Computed values

r2SCAN+rVV10 run on AuBiAg2Cl6 (space group P1) finished: Au quadrupolar coupling magnitude = 436 MHz, highest ν_NQR(Au) = 223 MHz
r2SCAN run on Ti6MnIn2 (space group P-62m) finished: paramagnetic Curie–Weiss temperature = -71 K
BLYP run on pyrochlore Re2Cd2O7 finished: magnetic moment per atom = 0.00 μB per atom
r2SCAN+rVV10 run on SnHgCuAgSe4 (space group I-4) finished: electric field gradient Vzz at Hg = -9.34 ×10²¹ V/m², electric field gradient asymmetry η at the mercury nucleus = 0.00, Hg quadrupolar coupling magnitude = 87.4 MHz, highest ν_NQR(Hg) = 43.7 MHz
r2SCAN run on Cu2As2O7 (space group C2/c), at 300 K finished: cutoff frequency for 90% of the phonon heat transport = 216 cm⁻¹
r2SCAN with HSE06 band edges run on Nb3Bi7O18 (space group P1), substitutional tin impurity at the bismuth site (SnBi), site 1a at 0.91 0.71 0.41, in the growth that favours it most finished: defect formation energy of the +1 charge state for EF at the valence band edge = 0.02 eV
r2SCAN+SOC run on Pt2Ni3La (space group Cmmm) finished: magnetocrystalline anisotropy energy per unit volume = 1.23 MJ/m³, magnetocrystalline anisotropy (MCA) = 0.24 meV per magnetic atom, μ₀H_a = 15 T, hardness parameter κ = 5.96, upper limit of the energy product = 9 kJ/m³
HSE06+SOC run on PdTa2Se2S4 (space group C2/m), holes in the valence band finished: S (600 K, doping 1e+20 cm⁻³) = -1 μV/K, S (600 K, doping 1e+21 cm⁻³) = 12 μV/K